| Crystal | Space group | Method | Total magnetic moment per atom [μB per atom] |
|---|---|---|---|
| BaNiS2 | P4/nmm | r2SCAN | 0.0 |
| rubidium nickel tribromide | No. 194 | r2SCAN+U+rVV10 | 0.0 |
| h-lithium manganese borate | - | r2SCAN+U | 0.0 |
| Lu2MnS4 thiospinel | - | r2SCAN | 0.0 |
| Sr2ScMoO6 | No. 14 | r2SCAN+U | 0.1 |
| CaFeP2O7 | No. 2 | r2SCAN+U | 0.0 |
| Ca3Cu2O4Cl2 | No. 139 | r2SCAN | 0.0 |
| ScMoF6 | No. 225 | r2SCAN+U | 0.0 |
| SrCrAsO6 | No. 149 | r2SCAN+U | 0.1 |
| Sr5V3O12(O2) | No. 176 | r2SCAN | 0.0 |
| double perovskite Sr2GdRuO6 | - | r2SCAN | 0.0 |
| CaZnNiF6 | P42nm | r2SCAN+U | 0.0 |